{"formula": "O vacancy binding two H atoms in amorphous In-Ga-Zn-O (In:Ga:Zn = 1:3:6)", "case": "electron chemical potential at the CBM, 7 sampled sites that can bind excess electrons", "xc": "HSE06 (relaxed in HSE06)", "remark": "a learned potential made the glass; not checked against measurements", "share of sites whose stable charge is +2 [%]": 86, "share of sites whose stable charge is 0 [%]": 14}
{"formula": "an O vacancy in amorphous In-Ga oxide (In:Ga = 2:1)", "case": "26 sampled sites that can trap electrons, Fermi level at the conduction band minimum", "xc": "HSE06 (relaxed in HSE06)", "remark": "a learned potential made the glass; not checked against measurements", "share of sites whose stable charge is +2 [%]": 88, "share of sites whose stable charge is 0 [%]": 12}
{"formula": "V_O defect in amorphous In-Zn oxide, In/Zn = 1/1", "case": "electron chemical potential at the CBM, 23 sampled sites that can bind excess electrons", "xc": "HSE06 (relaxed in HSE06)", "remark": "a learned potential made the glass; not checked against measurements", "share of sites whose stable charge is +2 [%]": 74, "share of sites whose stable charge is 0 [%]": 26}
{"formula": "an O vacancy holding two H in amorphous In-Ga oxide (In:Ga = 1:1)", "case": "7 sampled sites that can trap electrons, Fermi level at the conduction band minimum", "xc": "HSE06 (relaxed in HSE06)", "remark": "a learned potential made the glass; not checked against measurements", "share of sites whose stable charge is +2 [%]": 100}
{"formula": "an O vacancy holding two H in amorphous In-Ga-Zn oxide (In:Ga:Zn = 2:1:3)", "case": "7 sampled sites that can trap electrons, Fermi level at the conduction band minimum", "xc": "DD-PBE0", "remark": "a learned potential made the glass; not checked against measurements", "share of sites whose stable charge is +2 [%]": 100}
{"formula": "O vacancy binding two H atoms in amorphous In-Ga-Zn-O (In:Ga:Zn = 3:1:1)", "case": "electron chemical potential at the CBM, 8 sampled sites that can bind excess electrons", "xc": "DD-PBE0", "remark": "a learned potential made the glass; not checked against measurements", "share of sites whose stable charge is +2 [%]": 100}
{"formula": "V_O defect in amorphous In-Zn oxide, In/Zn = 2/1", "case": "electron chemical potential at the CBM, 23 sampled sites that can bind excess electrons", "xc": "HISS", "remark": "a learned potential made the glass; not checked against measurements", "share of sites whose stable charge is +2 [%]": 57, "share of sites whose stable charge is 0 [%]": 43}
{"formula": "V_O + 2H defect complex in low-density amorphous InGaZnO4 (5.24 g cm⁻³)", "case": "electron chemical potential at the CBM, 8 sampled sites that can bind excess electrons", "xc": "HSE06 (relaxed in HSE06)", "remark": "a learned potential made the glass; not checked against measurements", "share of sites whose stable charge is +2 [%]": 88, "share of sites whose stable charge is +1 [%]": 12}